First-principles data

With r2SCAN+rVV10//rev-vdW-DF2, we obtain for the reaction SiH2Br* → SiHBr* + H* on Si-terminated C54-TiSi2(111) (remark: the same calculation in rev-vdW-DF2 missed its lab check) an activation barrier from the adsorbed reactant of 0.24 eV. With rev-vdW-DF2, we obtain for adsorbed Ti(NH2)I2 on N/Ti-terminated TiN(100) a shortest bond from adsorbate Ti to surface N of 1.95 Å, a shortest bond from adsorbate Ti to surface Ti of 2.88 Å, a shortest bond from adsorbate I to surface Ti of 3.07 Å, a shortest bond from adsorbate N to surface Ti of 2.17 Å, a Ti-I bond length within the adsorbate of 2.68 Å and a Ti-N bond length within the adsorbate of 2.01 Å. Calculations on BaPt in #194 (DFT-r2SCAN optimised crystal structure) with DFT-PBEsol yield a ballistic conductance per area (across the (0001) plane) of 0.123 ×10¹⁵ S/m², a ballistic conductance per area (across the (10-10) plane) of 0.135 ×10¹⁵ S/m², a ballistic conductance per area (across the (11-20) plane) of 0.135 ×10¹⁵ S/m² and a ballistic conductance per area (across the (10-11) plane) of 0.141 ×10¹⁵ S/m². With scalar-relativistic r2SCAN, we obtain for the Be–S pair (neutral atoms, isolated) (lowest-energy state found, zero impact parameter, as a function of c.m. collision energy) (remark: not checked against measurements) a distance of closest approach (at 1 eV) of 1.319 Å, a distance of closest approach (at 3 eV) of 1.262 Å, a distance of closest approach (at 10 eV) of 1.130 Å, a distance of closest approach (at 30 eV) of 0.922 Å, a distance of closest approach (at 100 eV) of 0.633 Å and a distance of closest approach (at 300 eV) of 0.4327 Å. Calculations on the product complex of the gas-phase ligand exchange Al(CH3)2Cl + Si2H6 → AlH(CH3)Cl + CH3SiH2SiH3 (singlet) with ωB97X-D3(BJ) yield an entropy at 298 K and 1 bar relative to the separated reactants of -154.5 J/(mol K), a Al-Si distance (additional bond between the two reactants) of 3.11 Å, a Al-Si Mayer bond order (additional bond between the two reactants) of 0.13, a Al-H distance (additional bond between the two reactants) of 1.90 Å, a Al-H Mayer bond order (additional bond between the two reactants) of 0.23 and a total Hirshfeld charge on the first reactant's atoms of 0.01 e. Calculations on *CH3NH → *CH3N + *H over Mo(111) with harmonic transition-state theory on optB88-vdW//rev-vdW-DF2 (remark: the same calculation in rev-vdW-DF2 missed its lab check on barriers) yield a log10 of the forward rate constant in s⁻¹ (200 °C) of 4.4, a log10 of the forward rate constant in s⁻¹ (300 °C) of 6.0, a log10 of the forward rate constant in s⁻¹ (400 °C) of 7.2 and a log10 of the backward rate constant in s⁻¹ (300 °C, per site at unit coverages) of 2.3. With r2SCAN-D4//ωB97X-D3(BJ), we obtain for gaseous CN⁺ (triplet, cation of: cyano radical) (remark: the singlet is spin-contaminated, so the true gap is probably about twice this) an electronic energy of the singlet relative to the triplet of 0.27 eV. With LDA on r2SCAN+rVV10 geometries, we obtain for a free-standing (111) film of 5 cation layers cut from polar orthorhombic (Pca21) Hf0.5Zr0.5O2 (polar axis c, Hf and Zr in alternate planes, with 1 H2O taken up on each face and 1 × (H⁺ taken off on the positive face and H⁺ added on the negative face) per 45 Å² cell) (remark: not checked against measurements; sensitive to the arrangement of H) a vacuum level at the polarization's positive face minus that at its negative face of 0.68 eV. With r2SCAN + transition-state theory, we obtain for an O vacancy in amorphous In-Ga-Zn oxide (In:Ga:Zn = 1:1:2) (162-atom sample no. 2) (remark: a learned potential made the glass; not checked against measurements) a log10 of the defect's diffusivity in cm²/s (at 100 °C, Fermi level at the conduction band minimum, with trapping at charge 0) of -19.0, a log10 of the defect's diffusivity in cm²/s (at 200 °C, Fermi level at the conduction band minimum, with trapping at charge 0) of -15.2, a log10 of the defect's diffusivity in cm²/s (at 300 °C, Fermi level at the conduction band minimum, with trapping at charge 0) of -12.7 and a log10 of the defect's diffusivity in cm²/s (at 400 °C, Fermi level at the conduction band minimum, with trapping at charge 0) of -11.1. Calculations on the gas-phase dissociation GeH2(NMe2)2⁺ → GeH(NMe2)2 + H⁺ with ωB97M-V//ωB97X-D3(BJ) (remark: not checked against measurements) yield a dissociation energy at 0 K of 9.43 eV. With transition-state theory on rev-vdW-DF2//r2SCAN+rVV10, we obtain for MoCl5 adsorbed on a full inhibitor layer of methanesulfonic acid (bound by MeSO3H + OH* → CH3SO3* + H2O; 3.6 per nm²), less one molecule per cell, on a-Al2O3 with a surface OH coverage of 7.2 per nm² (1.11 nm² periodic slab, gas held at 10 Pa) (remark: not checked against measurements; one patch of a glass that a learned potential made; the adsorbed precursor has a lower state, perhaps behind a barrier; the slab has a lower form; with estimated vibrations) a log10 of the equilibrium fractional coverage by the intact molecule, ignoring reactions (400 °C) of -6.6. Calculations on the gas-phase dissociation RuHF⁺ → RuH + F⁺ with ωB97M-V//ωB97X-D3(BJ) (remark: not checked against measurements) yield a dissociation energy at 0 K of 12.90 eV.